compound, system, method, Pd 4d character of the added electron's orbital in the geometry-optimised anion [%], O 2p character of the added electron's orbital in the geometry-optimised anion [%], Pd 5s character of the added electron's orbital in the geometry-optimised anion [%], contribution from outside the free atoms' occupied shells to the extra electron's orbital in the optimised anion [%], rms radius of the added electron's orbital at the anion equilibrium geometry [Å]
gaseous Pd(OH)(hfac), name: (hexafluoroacetylacetonato)(hydroxo)palladium, ωB97M-V//ωB97X-D3(BJ), 56, 28, 6, 8, 1.6